Computed values

Formula; System; Theory; Remark; Atoms-in-molecules (AIM) charge on Ru in the ground state [e]; Ru Bader charge (core-hole state, incl. hole charge) [e]
Ru(0001) with a quarter monolayer of atomic oxygen adsorbed at hcp hollows in a (2×2) arrangement; "surface Ru atom (bonded to 9 Ru, and to P of the adsorbate; 1.1 Å below the adsorbate-free surface's top heavy atom) beside intact adsorbed PCl3, adsorbed at an areal density of 0.99/nm²"; r2SCAN on r2SCAN+rVV10 geometries; at best metastable, as a reacted form is lower; -0.09; -0.39
pristine RuAl(110); "surface Ru atom (bonded to 6 Al and 4 Ru, and to Ru of the adsorbate; 0.1 Å above the adsorbate-free surface's top heavy atom) beside intact adsorbed RuCp2, adsorbed at an areal density of 1.00/nm²"; r2SCAN on r2SCAN+rVV10 geometries; "partly dissociated, with a bond stretched by over 18%; at best metastable, as a reacted form is lower"; -1.73; -1.55